Relaxed structures from a DFT study of an N vacancy near the interface of SiO2 on the polar faces of Al0.25Ga0.75N

They can include metastable forms and reference structures, such as a clean host or a free molecule. Learned potentials proposed many of the starting structures, and made any amorphous part.

A periodic cell (Al20Ga59H6N74O73Si33, charge +3), relaxed in r2SCAN:
265
Lattice="11.4786 0 0 -0.4415 11.4701 0 0.8757 -0.6175 24.9292" pbc="T T T"
N 2.262 8.828 0.306
Ga 4.114 9.348 0.417
N 8.494 7.171 0.46
N 4.649 11.148 0.55
N 9.409 4.144 0.669
N 6.245 4.872 0.732
N 3.296 5.716 0.705
N 0.165 6.438 0.671
N 5.43 7.87 0.673
N 1.893 0.396 0.835
N 1.042 3.381 0.834
N 10.767 9.547 0.847
N 7.781 10.303 0.824
N 10.383 1.114 0.915
N 7.243 1.884 0.858
N 4.132 2.698 0.935
Ga 8.037 5.387 1.222
Ga 1.927 7.025 1.195
Ga 10.302 7.696 1.199
Al 1.066 10.058 1.234
Ga 6.81 0.072 1.335
Ga 3.736 0.859 1.271
Ga 11.163 4.687 1.302
Ga 7.217 8.492 1.278
Al 0.601 1.641 1.435
Ga 9.037 2.381 1.384
Ga 2.782 3.973 1.409
Al 5.021 6.14 1.362
Al 9.492 10.845 1.415
Ga 5.918 3.147 1.474
N 8.052 5.438 3.232
N 2.01 7.021 3.22
N 10.31 7.714 3.194
N 7.196 8.475 3.246
N 1.126 9.989 3.173
N 6.806 0.073 3.291
N 3.722 0.861 3.267
N 0.648 1.631 3.305
N 9.008 2.399 3.333
N 2.813 4.013 3.348
N 11.188 4.671 3.258
N 5.034 6.18 3.282
N 9.439 10.795 3.296
N 5.923 3.163 3.394
Ga 1.951 0.334 3.904
Ga 10.35 1.12 3.937
Ga 9.419 4.198 3.929
Al 6.365 4.896 3.927
Al 3.276 5.746 3.931
Ga 0.147 6.43 3.876
Ga 8.595 7.183 3.904
Ga 10.736 9.508 3.867
Ga 7.278 1.901 3.982
Ga 4.116 2.709 3.958
Ga 1.041 3.422 3.952
Al 1.998 8.649 4.045
Ga 7.685 10.262 3.952
Ga 5.123 -0.054 4.084
Al 5.766 7.671 4.052
N 1.953 0.338 5.834
N 6.344 4.97 5.814
N 3.252 5.753 5.82
N 0.211 6.452 5.838
N 8.544 7.244 5.848
N 5.439 8.017 5.808
N 2.415 8.736 5.825
N 10.802 9.509 5.806
N 10.339 1.108 5.863
N 7.211 1.829 5.904
N 4.13 2.645 5.884
N 1.011 3.442 5.876
N 9.462 4.213 5.869
N 7.645 10.305 5.889
N 4.619 11.018 5.912
Ga 3.679 0.866 6.549
Ga 0.624 1.63 6.51
Ga 9.01 2.397 6.488
Ga 5.917 3.177 6.525
Ga 2.788 3.952 6.492
Al 11.201 4.691 6.479
Ga 8.104 5.454 6.549
Al 1.944 6.946 6.481
Ga 10.33 7.742 6.498
Al 4.159 9.251 6.482
Ga 1.048 10.064 6.532
Ga 9.461 10.787 6.487
Al 6.821 0.091 6.551
Ga 5.015 6.2 6.575
Ga 7.234 8.516 6.569
N 1.948 6.961 8.344
N 6.783 0.106 8.415
N 0.672 1.576 8.436
N 8.998 2.382 8.392
N 2.829 3.92 8.41
N 11.205 4.673 8.351
N 10.303 7.775 8.427
N 4.195 9.233 8.371
N 9.465 10.764 8.405
N 3.69 0.889 8.464
N 5.885 3.226 8.458
N 8.055 5.444 8.483
N 5.075 6.243 8.527
N 7.156 8.482 8.494
N 1.089 10.097 8.458
Ga 10.33 1.1 9.023
Al 4.136 2.683 8.989
Ga 0.139 6.463 8.996
Ga 2.399 8.753 8.976
Al 1.976 0.376 9.116
Ga 7.232 1.914 9.073
Ga 1.046 3.392 9.081
Ga 9.441 4.164 9.055
Ga 3.282 5.683 9.092
Ga 10.797 9.539 9.146
Ga 7.691 10.286 9.062
Ga 4.58 11.044 9.082
Al 6.344 4.947 9.179
Ga 8.543 7.234 9.151
Al 5.439 8.011 9.196
N 4.105 2.736 10.809
N 10.32 1.117 10.911
N 0.173 6.492 10.904
N 2.38 8.683 10.891
N 2.019 0.399 11.042
N 7.272 1.919 11.007
N 1.007 3.31 11.012
N 9.451 4.103 10.953
N 7.722 10.292 10.959
N 4.55 11.028 11.045
N 6.334 4.934 11.12
N 3.214 5.724 11.052
N 8.559 7.244 11.075
N 10.853 9.585 11.123
N 5.36 8.082 11.164
Al 1.889 6.956 11.278
Ga 6.815 0.114 11.561
Ga 3.836 1.018 11.591
Al 0.569 1.539 11.611
Al 9.042 2.37 11.599
Ga 5.836 3.086 11.624
Ga 11.212 4.672 11.569
Ga 9.457 10.836 11.626
Ga 2.763 3.891 11.695
Ga 8.179 5.407 11.7
Ga 7.237 8.539 11.724
Al 3.961 9.342 11.698
Ga 1.208 10.063 11.657
Ga 4.992 6.216 11.84
Ga 10.349 7.743 11.797
O 5.063 1.942 13.042
O 2.654 9.787 13.117
O 11.723 0.923 13.212
H 2.806 3.777 13.209
O 6.955 -0.074 13.323
O 9.331 2.121 13.282
O 11.41 5.152 13.295
H 10.555 7.862 13.308
O 8.716 5.245 13.4
O 7.541 8.901 13.485
O 4.989 6.024 13.651
O 9.098 11.023 13.753
Si 10.311 1.072 14.005
Si 7.507 10.393 14.078
Si 10.1 5.233 14.227
O 3.244 7.693 14.56
Si 5.194 2.261 14.663
Si 2.991 9.279 14.687
O 6.376 3.399 14.758
O 4.4 10.021 14.887
Si 4.114 6.363 14.97
O 3.716 2.713 15.13
O 10.155 3.986 15.24
O 2.977 5.23 15.248
O 10.099 6.55 15.201
O 10.63 1.444 15.537
O 5.597 1.002 15.572
O 6.914 10.461 15.589
O 1.146 3.229 15.703
Si 2.679 3.741 15.826
O 1.879 9.556 15.818
O 7.738 5.594 15.886
Si 5.361 10.9 15.854
Si 11.063 2.947 16.048
Si 7.104 4.081 16.06
O 5.002 6.619 16.339
Si 8.929 6.67 16.297
O 8.613 8.268 16.519
O 10.89 9.668 16.62
O 8.111 3.019 16.75
O 5.887 4.292 17.116
Si 0.931 9.397 17.142
Si 9.451 9.398 17.34
O 4.837 10.55 17.333
O 2.992 3.757 17.389
O 10.602 3.067 17.607
O 8.598 10.752 17.63
Si 5.553 5.783 17.657
O 9.436 6.185 17.76
O 1.031 7.925 17.86
Si 9.04 2.974 18.09
O 1.387 10.526 18.238
O 6.882 6.288 18.495
Si 3.103 4.612 18.731
O 4.354 5.646 18.726
O 9.871 8.917 18.842
Si 5.338 -0.451 18.875
Si 8.44 0.045 18.949
O 8.849 1.594 18.893
O 1.782 5.528 18.924
Si 8.388 5.78 18.927
O 6.863 -0.063 19.144
O 4.447 0.893 19.1
O 8.54 4.17 19.084
Si 1.341 7.053 19.209
Si 1.639 -0.368 19.751
O 3.346 3.449 19.82
O 4.426 9.73 19.77
O 2.058 1.18 19.962
Si 3.536 1.866 20.041
O 2.567 7.804 19.956
O 11.55 6.898 20.233
Si 9.918 9.85 20.173
O 11.151 10.885 20.21
O 8.863 6.499 20.302
O 8.606 10.772 20.267
Si 3.222 9.1 20.642
O 2.11 10.262 20.798
Si 10.168 7.14 21.01
O 10.003 8.725 21.324
O 4.293 1.903 21.482
O 5.768 -0.259 21.978
O 3.582 8.625 22.186
Si 5.218 1.153 22.524
O 10.139 6.476 22.548
O 1.42 7.319 23.181
O 6.467 1.839 23.332
O 5.317 4.04 23.289
O 11.476 4.231 23.263
O 2.738 4.724 23.331
O 7.436 6.231 23.29
O 10.165 1.866 23.401
O 8.771 4.071 23.377
O 4.762 6.509 23.447
Si 2.558 8.398 23.419
Ga 6.124 10.517 23.393
O 8.301 -0.57 23.48
O 1.549 0.922 23.506
O 8.619 8.31 23.545
O 5.895 8.69 23.526
Ga 1.15 5.563 23.612
Si 8.986 6.733 23.634
O 1.918 9.885 23.616
O 4.144 0.607 23.698
Ga 7.026 3.621 23.689
O 10.396 10.282 23.657
Ga 11.29 0.562 23.846
Si 10.203 3.422 23.773
Si 4.205 5.02 23.819
Si 6.2 7.134 23.798
Si 2.708 -0.05 23.99
Si 8.906 9.819 23.978
H 1.946 2.743 24.736
H 8.1 1.245 24.761
H 5.085 2.125 24.848
H 11.577 9.034 24.755

A periodic cell (Al20Ga59H6N74O73Si33, charge -2, net moment 1 μB), relaxed in r2SCAN:
265
Lattice="11.4786 0 0 -0.4415 11.4701 0 0.8757 -0.6175 24.9292" pbc="T T T"
N 5.628 7.756 0.505
N 8.638 7.101 0.57
N 4.629 10.952 0.614
N 6.284 4.856 0.681
N 0.271 6.493 0.75
N 9.505 4.106 0.819
N 3.296 5.795 0.82
N 1.847 0.349 0.92
N 7.248 1.833 0.876
N 1.077 3.382 0.879
N 10.838 9.552 0.933
N 7.812 10.268 0.854
N 10.383 1.107 0.955
N 4.141 2.65 0.965
Ga 3.752 0.773 1.337
Ga 8.082 5.368 1.278
Ga 10.357 7.702 1.326
Ga 7.312 8.427 1.275
Ga 6.774 -0.004 1.39
Ga 2.834 3.977 1.441
Ga 11.247 4.733 1.415
Al 5.09 6.155 1.361
Al 0.606 1.643 1.493
Ga 9.024 2.347 1.472
Ga 5.929 3.14 1.452
Al 9.499 10.819 1.465
Ga 1.964 7.099 1.571
Ga 4.42 9.14 1.566
Al 1.099 10.063 1.565
N 2.511 8.906 1.717
N 6.658 0.032 3.348
N 3.673 0.892 3.312
N 8.047 5.419 3.277
N 5.034 6.184 3.282
N 10.312 7.716 3.303
N 7.266 8.445 3.262
N 9.377 10.812 3.343
N 0.588 1.696 3.36
N 8.939 2.377 3.403
N 5.917 3.196 3.393
N 2.817 4.016 3.386
N 11.178 4.715 3.353
N 0.909 10.128 3.444
N 1.969 6.978 3.527
Al 5.475 8.025 3.72
Al 2.359 8.917 3.771
Ga 4.127 2.654 3.94
Ga 9.392 4.186 3.948
Al 6.331 4.955 3.931
Ga 8.547 7.19 3.926
Ga 7.597 10.268 3.919
Ga 1.915 0.404 3.971
Ga 10.304 1.118 3.965
Ga 7.149 1.816 3.979
Ga 1.042 3.464 3.981
Al 3.293 5.748 3.982
Ga 0.17 6.486 4.006
Ga 10.68 9.525 3.971
Ga 4.337 10.845 4.015
N 5.394 8.05 5.719
N 6.322 4.973 5.838
N 1.918 0.391 5.917
N 10.3 1.121 5.909
N 7.174 1.853 5.932
N 4.106 2.672 5.908
N 0.988 3.465 5.924
N 9.435 4.213 5.908
N 3.245 5.752 5.886
N 8.504 7.239 5.892
N 2.352 8.75 5.882
N 10.71 9.52 5.912
N 7.591 10.323 5.902
N 0.147 6.45 5.965
N 4.582 11.074 6.031
Al 1.916 6.999 6.427
Al 4.101 9.284 6.389
Ga 1.029 10.044 6.446
Al 6.743 0.108 6.511
Ga 3.687 0.879 6.527
Ga 0.588 1.652 6.514
Ga 8.956 2.406 6.471
Ga 5.881 3.197 6.506
Ga 2.779 3.967 6.489
Al 11.165 4.697 6.503
Ga 8.068 5.46 6.537
Ga 5.018 6.279 6.49
Ga 10.268 7.746 6.515
Ga 7.141 8.515 6.478
Ga 9.384 10.797 6.488
N 6.759 0.125 8.421
N 8.955 2.401 8.404
N 2.793 3.922 8.435
N 11.161 4.663 8.392
N 1.911 6.952 8.366
N 4.17 9.227 8.358
N 1.031 10.108 8.443
N 9.409 10.788 8.433
N 3.643 0.909 8.505
N 0.613 1.602 8.464
N 5.845 3.24 8.479
N 8.019 5.445 8.504
N 5.058 6.257 8.512
N 10.247 7.773 8.462
N 7.114 8.487 8.472
Ga 2.366 8.774 8.866
Al 1.913 0.376 9.038
Ga 10.278 1.122 9.001
Ga 7.191 1.923 9.044
Al 4.101 2.693 8.976
Ga 3.275 5.692 9.032
Ga 0.095 6.466 8.954
Ga 7.632 10.285 9.014
Ga 4.548 11.035 8.986
Ga 1.018 3.404 9.078
Ga 9.394 4.172 9.055
Ga 8.484 7.245 9.122
Al 5.403 8.017 9.146
Ga 10.751 9.545 9.072
Al 6.303 4.964 9.155
N 4.066 2.735 10.824
N 2.343 8.7 10.813
N 10.274 1.135 10.915
N 0.134 6.496 10.889
N 7.665 10.296 10.94
N 1.933 0.382 11
N 7.242 1.928 10.995
N 0.98 3.32 11.033
N 9.415 4.114 10.976
N 3.197 5.73 11.04
N 4.51 11.019 11.011
N 6.294 4.949 11.134
Al 1.865 6.966 11.121
N 8.512 7.246 11.07
N 10.79 9.577 11.085
N 5.327 8.085 11.155
Ga 3.742 0.971 11.38
Ga 6.76 0.127 11.518
Ga 1.142 10.03 11.51
Ga 9.408 10.838 11.519
Al 0.524 1.551 11.586
Al 8.995 2.38 11.592
Ga 5.813 3.098 11.607
Ga 11.184 4.69 11.552
Al 3.92 9.327 11.638
Ga 2.736 3.91 11.694
Ga 8.141 5.42 11.695
Ga 7.197 8.545 11.693
Ga 4.953 6.236 11.829
Ga 10.309 7.743 11.753
O 5.174 2.086 13.082
O 2.702 9.644 13.084
O 11.697 0.989 13.214
H 2.794 3.839 13.216
O 6.917 -0.074 13.29
O 9.281 2.156 13.293
O 11.37 5.173 13.293
H 10.509 7.868 13.267
O 8.673 5.29 13.422
O 7.535 8.915 13.461
O 4.948 6.152 13.678
O 9.068 11.062 13.787
Si 10.278 1.105 13.989
Si 7.493 10.414 14.03
Si 10.069 5.282 14.219
Si 5.262 2.371 14.668
Si 2.977 9.345 14.688
O 6.398 3.537 14.851
O 3.334 7.797 14.892
O 4.28 10.253 14.913
Si 4.165 6.412 15.061
O 3.765 2.756 15.161
O 10.072 6.601 15.204
O 10.17 4.053 15.267
O 3.015 5.279 15.314
O 10.632 1.503 15.521
O 6.883 10.461 15.541
O 5.726 1.132 15.586
O 1.183 3.275 15.708
O 1.72 9.66 15.665
Si 2.723 3.776 15.848
Si 5.376 11.015 15.818
Si 11.093 2.994 16.027
O 7.756 5.612 15.97
Si 7.154 4.099 16.165
Si 8.93 6.709 16.325
O 5.093 6.545 16.43
O 8.521 8.284 16.531
O 10.725 9.757 16.527
O 8.186 3.021 16.794
Si 0.781 9.441 16.982
O 5.992 4.253 17.29
Si 9.328 9.46 17.319
O 4.915 10.677 17.317
O 3.047 3.758 17.415
O 10.683 3.104 17.605
O 0.854 7.924 17.603
O 8.451 10.796 17.63
Si 5.617 5.75 17.779
O 9.48 6.243 17.776
Si 9.135 2.998 18.122
O 1.249 10.527 18.109
O 6.942 6.29 18.601
Si 5.32 -0.222 18.818
Si 3.092 4.636 18.752
O 1.792 5.608 18.773
O 4.393 5.61 18.821
O 9.788 8.973 18.797
O 4.378 1.095 18.927
O 8.986 1.617 18.929
Si 8.398 0.121 18.98
Si 8.482 5.821 18.985
Si 1.32 7.147 18.974
O 8.649 4.204 19.103
O 6.817 0.232 19.161
O 2.62 7.998 19.422
Si 1.508 -0.35 19.621
O 4.388 9.989 19.714
O 1.95 1.193 19.762
O 3.212 3.485 19.879
Si 3.411 1.878 19.994
O 11.458 -0.496 20.076
O 11.635 7.062 20.1
Si 9.84 9.873 20.156
O 9.011 6.526 20.323
O 8.495 10.753 20.259
Si 3.164 9.178 20.373
O 1.966 10.236 20.636
Si 10.318 7.189 21.042
O 10.054 8.773 21.291
O 4.063 1.639 21.428
O 3.528 8.481 21.77
O 5.84 -0.173 22.257
O 10.42 6.466 22.491
Si 5.038 1.163 22.624
O 1.345 7.307 22.921
O 5.98 8.385 23.038
O 7.694 6.195 23.106
Si 2.685 8.159 23.109
O 5.84 2.395 23.294
O 2.867 4.824 23.313
O 1.49 0.525 23.443
O 5.443 5.667 23.379
O 10.182 1.994 23.465
Ga 7.034 3.969 23.524
O 11.84 4.063 23.455
O 7.724 10.593 23.48
Ga 5.956 10.152 23.563
O 10.311 10.316 23.622
O 9.288 4.601 23.651
Ga 1.227 5.63 23.684
Si 9.238 6.418 23.664
Si 6.418 7.02 23.7
O 8.937 8.107 23.667
O 4.022 0.596 23.788
O 2.389 9.607 23.789
Ga 11.219 0.559 23.919
Si 10.438 3.506 23.966
Si 8.899 9.665 24.006
Si 2.705 -0.263 24.101
Si 3.98 5.635 24.071
O 3.607 7.244 24.104
H 8.14 1.197 24.781
H 1.952 2.803 24.783
H 11.709 8.998 24.839
H 5.106 2.121 24.873

A periodic cell (Al20Ga59H6N74O73Si33, charge +3), relaxed in HSE06:
265
Lattice="11.4786 0 0 -0.4415 11.4701 0 0.8757 -0.6175 24.9292" pbc="T T T"
N 8.628 7.198 0.506
N 4.657 11.025 0.499
N 5.527 7.871 0.607
N 9.449 4.142 0.69
N 6.277 4.937 0.713
N 0.256 6.501 0.729
Ga 4.098 9.216 0.734
N 7.263 1.886 0.834
N 1.081 3.395 0.836
N 3.294 5.813 0.825
N 1.945 0.384 0.913
N 10.446 1.11 0.933
N 10.919 9.572 0.932
N 7.841 10.298 0.868
N 4.179 2.711 0.968
Ga 6.82 0.053 1.3
Ga 3.802 0.839 1.303
Ga 11.205 4.721 1.334
Ga 8.105 5.411 1.255
Ga 10.394 7.739 1.316
Ga 7.292 8.494 1.307
Ga 9.075 2.367 1.395
Ga 2.818 3.989 1.436
Al 5.057 6.189 1.402
Al 0.652 1.652 1.479
Ga 5.963 3.18 1.46
Al 9.564 10.84 1.458
Ga 1.933 7.05 1.571
Al 1.161 10.102 1.571
N 2.631 8.899 1.841
N 8.046 5.452 3.241
N 6.774 0.084 3.268
N 3.717 0.866 3.29
N 0.64 1.68 3.339
N 8.999 2.4 3.335
N 11.163 4.687 3.283
N 5.023 6.198 3.305
N 10.298 7.736 3.276
N 7.18 8.48 3.26
N 9.404 10.813 3.329
N 5.933 3.188 3.38
N 2.82 4.011 3.367
N 0.936 10.108 3.429
N 1.895 6.895 3.489
Al 2.124 8.727 3.821
Ga 9.411 4.193 3.947
Ga 8.582 7.197 3.942
Ga 1.924 0.396 3.996
Ga 10.344 1.13 3.963
Ga 7.269 1.904 3.98
Ga 4.125 2.714 3.967
Ga 1.03 3.46 3.984
Al 6.363 4.91 3.951
Al 3.26 5.724 4.017
Ga 0.098 6.426 4.009
Ga 10.683 9.538 3.994
Ga 7.657 10.289 3.961
Ga 5.113 -0.047 4.107
Al 5.758 7.682 4.085
N 2.431 8.77 5.74
N 6.337 4.982 5.828
N 5.432 8.03 5.828
N 1.946 0.387 5.902
N 10.327 1.126 5.887
N 7.197 1.843 5.903
N 4.127 2.662 5.894
N 0.998 3.468 5.905
N 9.445 4.222 5.885
N 3.261 5.749 5.882
N 0.159 6.458 5.936
N 8.515 7.255 5.877
N 10.75 9.521 5.905
N 7.623 10.323 5.9
N 4.612 11.038 5.928
Al 1.934 6.994 6.438
Ga 0.607 1.656 6.549
Ga 8.994 2.41 6.504
Ga 5.906 3.191 6.539
Ga 2.777 3.961 6.526
Al 11.181 4.7 6.529
Al 4.133 9.264 6.472
Ga 1.057 10.058 6.492
Ga 9.434 10.811 6.529
Al 6.804 0.106 6.565
Ga 3.678 0.888 6.577
Ga 8.09 5.465 6.572
Ga 5.013 6.216 6.602
Ga 10.295 7.756 6.558
Ga 7.213 8.536 6.59
N 1.934 6.985 8.326
N 6.767 0.125 8.426
N 8.978 2.401 8.407
N 2.81 3.933 8.437
N 11.184 4.676 8.392
N 4.182 9.25 8.366
N 1.074 10.112 8.442
N 9.439 10.79 8.438
N 3.679 0.909 8.488
N 0.648 1.597 8.469
N 5.869 3.245 8.471
N 8.037 5.457 8.504
N 5.067 6.26 8.544
N 10.274 7.787 8.474
N 7.141 8.5 8.511
Ga 10.308 1.121 9.044
Al 4.12 2.702 9.005
Ga 0.129 6.479 8.993
Ga 2.381 8.774 8.954
Al 1.955 0.385 9.113
Ga 7.215 1.931 9.082
Ga 1.031 3.405 9.114
Ga 9.418 4.178 9.081
Ga 3.265 5.709 9.084
Ga 10.785 9.559 9.145
Ga 7.67 10.303 9.077
Ga 4.563 11.055 9.082
Al 6.326 4.967 9.201
Ga 8.52 7.247 9.175
Al 5.421 8.03 9.201
N 4.086 2.754 10.822
N 10.298 1.136 10.929
N 0.162 6.506 10.905
N 2.363 8.702 10.865
N 1.999 0.407 11.046
N 7.255 1.936 11.012
N 0.99 3.328 11.043
N 9.43 4.123 10.977
N 3.2 5.75 11.046
N 7.702 10.31 10.971
N 4.529 11.041 11.045
N 6.309 4.954 11.145
N 8.536 7.255 11.094
N 10.836 9.603 11.124
Al 1.875 6.978 11.244
N 5.342 8.099 11.166
Ga 6.794 0.131 11.559
Ga 3.811 1.029 11.561
Al 0.549 1.552 11.617
Al 9.023 2.388 11.61
Ga 5.821 3.105 11.625
Ga 11.193 4.694 11.586
Ga 1.189 10.066 11.637
Ga 9.44 10.852 11.628
Ga 2.748 3.92 11.7
Ga 8.156 5.424 11.724
Ga 7.217 8.555 11.725
Al 3.939 9.35 11.683
Ga 10.335 7.758 11.793
Ga 4.964 6.242 11.856
O 5.073 1.996 13.045
O 2.646 9.72 13.103
O 11.701 0.937 13.216
H 2.819 3.846 13.22
O 6.917 -0.075 13.317
O 9.31 2.143 13.291
O 11.361 5.202 13.306
H 10.544 7.88 13.31
O 8.675 5.262 13.429
O 7.533 8.918 13.48
O 4.931 6.126 13.677
O 9.068 11.052 13.746
Si 10.291 1.092 14.003
Si 7.486 10.409 14.06
Si 10.061 5.266 14.246
Si 5.187 2.307 14.657
Si 2.94 9.311 14.704
O 6.346 3.456 14.804
O 3.226 7.737 14.756
O 4.311 10.114 14.908
Si 4.103 6.391 15.038
O 3.698 2.718 15.12
O 10.041 6.577 15.227
O 10.152 4.018 15.256
O 2.98 5.238 15.288
O 10.62 1.472 15.531
O 5.627 1.058 15.553
O 6.878 10.464 15.563
O 1.141 3.248 15.713
O 1.738 9.636 15.732
Si 2.677 3.743 15.834
Si 5.345 10.956 15.819
O 7.705 5.589 15.944
Si 11.059 2.969 16.045
Si 7.091 4.075 16.117
Si 8.88 6.679 16.328
O 5.007 6.571 16.411
O 8.511 8.262 16.544
O 10.729 9.738 16.559
O 8.119 3.014 16.777
Si 0.774 9.423 17.03
O 5.905 4.257 17.21
Si 9.327 9.425 17.329
O 4.854 10.654 17.315
O 3.012 3.721 17.396
O 10.615 3.083 17.608
O 8.457 10.757 17.65
Si 5.544 5.742 17.734
O 0.824 7.905 17.654
O 9.403 6.211 17.791
Si 9.063 2.975 18.105
O 1.241 10.49 18.182
O 6.863 6.254 18.593
Si 3.04 4.607 18.719
Si 5.301 -0.277 18.821
O 1.722 5.553 18.778
O 4.329 5.59 18.789
O 9.79 8.945 18.817
O 8.913 1.598 18.917
Si 8.378 0.091 18.972
O 4.375 1.04 19.021
Si 8.391 5.768 18.968
Si 1.268 7.085 18.989
O 8.564 4.162 19.107
O 6.799 0.138 19.173
O 2.571 7.903 19.492
Si 1.516 -0.399 19.692
O 4.382 9.918 19.719
O 1.966 1.134 19.894
O 3.159 3.469 19.86
Si 3.402 1.882 20.013
O 11.588 6.993 20.15
Si 9.822 9.857 20.156
O 11.036 10.91 20.185
O 8.924 6.451 20.346
O 8.495 10.752 20.273
Si 3.155 9.111 20.353
O 1.983 10.169 20.7
Si 10.226 7.163 20.983
O 9.962 8.73 21.3
O 4.101 1.817 21.476
O 3.573 8.429 21.776
O 5.997 0.069 22.188
O 10.303 6.532 22.55
Si 5.14 1.362 22.579
O 1.358 7.405 23.06
Si 2.733 8.2 23.105
O 5.981 2.623 23.236
O 5.966 8.466 23.192
O 8.876 3.932 23.324
O 2.827 4.919 23.329
O 7.725 6.138 23.343
O 1.656 0.478 23.401
O 10.388 1.845 23.413
O 11.569 4.257 23.354
O 5.47 5.702 23.419
Ga 6.07 10.325 23.386
Ga 1.151 5.67 23.644
O 8.654 8.292 23.592
O 7.804 10.818 23.56
Ga 7.117 4.006 23.694
Si 9.205 6.782 23.684
O 10.41 10.231 23.705
O 4.195 0.696 23.793
Si 10.308 3.388 23.801
Si 6.422 7.056 23.755
Ga 11.409 0.475 23.878
O 2.645 9.639 23.872
Si 8.921 9.809 24.034
Si 2.893 -0.216 24.081
Si 3.979 5.662 24.079
O 3.688 7.317 24.184
H 8.162 1.252 24.74
H 1.986 2.779 24.742
H 11.788 9.023 24.839
H 5.111 2.169 24.883
